Calculated properties

We ran DFT-r2SCAN on Mn at the coincidence interface of Ir(111) with Ta-terminated WC-type TaN(0001) (substituting on the most compressed Ir site, one solute atom per 1.02 nm², matched at 16:13 surface cells, rotated by 13.9°, TaN strained by 2.7% and 2.7%) (remark: not checked against measurements; an idealized interface, with no sites tried inside the TaN) and found that its segregation energy from a substitutional site in bulk Ir (negative if bound) is 0.00 eV.

When manganese segregated at the Ir(111)∥Ti(0001) coincidence interface (substitution at the most compressed Ir site, one solute atom every 1.02 nm², surface cells coinciding 16:13, rotation angle 13.9°, Ti strained 2.7%/2.7%) is calculated with DFT-r2SCAN (remark: not checked against measurements; an idealized interface, with no sites tried inside the Ti; the interface's composition is only metastable; a lower structure may exist), the segregation energy from a substitutional site in bulk Ir (negative if bound) is -0.03 eV.

When molybdenum at the coincidence-lattice interface of iridium (111) with the titanium-terminated (111) face of TiN (solute on the most compressed Ir site, one per 1.02 nm², 16:13 cell match, 13.9° rotation, TiN strain 0.8% and 0.8%) is calculated with DFT-r2SCAN (remark: not checked against measurements; an idealized interface, with no sites tried inside the TiN), the segregation energy from a substitutional site in bulk Ir (negative if bound) is 0.27 eV.

We ran RPBE on Mg solute atom in the Σ9 (221)/[1-10] symmetric tilt GB of face-centred cubic Ir (Γ = 1/0.89 atoms/nm²) (remark: the same calculation in r2SCAN missed its lab check) and found that its segregation energy from a substitutional site in bulk Ir (negative if bound) (most stable site) is -0.21 eV.

When manganese at the coincidence-lattice interface between Ir(111) and the N-terminated (000-1) face of wurtzite-structure AlN (preferred interstitial site, one solute in every 0.77 nm², 4:3 surface cells coincident, 30° twist, AlN lattice strained by 1% and 1%) is calculated with DFT-r2SCAN (remark: not checked against measurements; an idealized interface, with no sites tried inside the AlN), the segregation energy from a substitutional site in bulk Ir (negative if bound) is -0.35 eV.

When F at the Ir(111)/β-Si3N4(0001) coincidence interface (1.60 nm² of interface per solute atom, surface cell ratio 25:3, relative rotation 30°, residual Si3N4 strain 3.2% / 3.2%) is calculated with RPBE (remark: not checked against measurements; an idealized interface, with no sites tried inside the Si3N4), the segregation energy from a substitutional site in bulk Ir (negative if bound) (most stable site) is -4.31 eV.